{"formula": "hexagonal SiC (4H, P6₃mc) with 1.3×10²¹ O atoms/cm³ occupying 2.78% of the Si positions", "case": "neutral dopants in a periodic cell, on a hexagonal site adjacent to 4 C, pure-host r2SCAN lattice, site symmetry m, spin-orbit coupling excluded", "xc": "LAK on r²SCAN geometries", "remark": "not checked against measurements; another form is close in energy, and other methods may prefer it", "calculated mean energy of the second-lowest majority-spin impurity band in the gap (above the valence band edge) [eV]": 0.55, "calculated bottom of the second-lowest majority-spin impurity band in the gap (above the valence band edge) [eV]": 0.36, "calculated top of the second-lowest majority-spin impurity band in the gap (above the valence band edge) [eV]": 0.82, "filling of the second-lowest majority-spin impurity band in the gap [%]": 100, "share on O of the second-lowest majority-spin impurity band in the gap [%]": 21, "share on O's neighbors of the second-lowest majority-spin impurity band in the gap [%]": 46}
{"formula": "3C-SiC (F-43m) containing 1.5×10²¹ cm⁻³ of substitutional Cd_C (3.12% of the C sublattice)", "case": "non-SOC calculation, ordered array of neutral impurities, host at its undoped r2SCAN lattice constants", "xc": "r²SCAN", "remark": "not checked against measurements; its carriers are neither clearly free nor bound", "calculated mean energy of the second-lowest majority-spin impurity band in the gap (above the valence band edge) [eV]": 1.92, "calculated bottom of the second-lowest majority-spin impurity band in the gap (above the valence band edge) [eV]": 1.79, "calculated top of the second-lowest majority-spin impurity band in the gap (above the valence band edge) [eV]": 2.17, "filling of the second-lowest majority-spin impurity band in the gap [%]": 100, "share on Cd of the second-lowest majority-spin impurity band in the gap [%]": 28, "share on Cd's neighbors of the second-lowest majority-spin impurity band in the gap [%]": 27}
{"formula": "3C-SiC (F-43m) containing 1.5×10²¹ cm⁻³ of substitutional O_Si (3.12% of the Si sublattice)", "case": "ordered neutral dopants, lattice constants fixed at pristine r2SCAN values, dopant site symmetry mm2, SOC neglected", "xc": "r²SCAN", "remark": "not checked against measurements", "calculated mean energy of the second-lowest majority-spin impurity band in the gap (above the valence band edge) [eV]": 0.49, "calculated bottom of the second-lowest majority-spin impurity band in the gap (above the valence band edge) [eV]": 0.38, "calculated top of the second-lowest majority-spin impurity band in the gap (above the valence band edge) [eV]": 0.67, "filling of the second-lowest majority-spin impurity band in the gap [%]": 100, "share on O of the second-lowest majority-spin impurity band in the gap [%]": 23, "share on O's neighbors of the second-lowest majority-spin impurity band in the gap [%]": 43}
{"formula": "4H-SiC (P63mc) with V on 1.56% of the Si sites (7.6×10²⁰ cm⁻³)", "case": "periodic array of neutral dopants, site beside 4 C (quasi-cubic), at the undoped r2SCAN lattice, site symmetry m, no spin-orbit coupling", "xc": "r²SCAN", "remark": "not checked against measurements; another form is close in energy, and other methods may prefer it", "calculated mean energy of the second-lowest majority-spin impurity band in the gap (above the valence band edge) [eV]": 1.78, "calculated bottom of the second-lowest majority-spin impurity band in the gap (above the valence band edge) [eV]": 1.74, "calculated top of the second-lowest majority-spin impurity band in the gap (above the valence band edge) [eV]": 1.81, "filling of the second-lowest majority-spin impurity band in the gap [%]": 0.0, "share on V of the second-lowest majority-spin impurity band in the gap [%]": 84, "share on V's neighbors of the second-lowest majority-spin impurity band in the gap [%]": 3}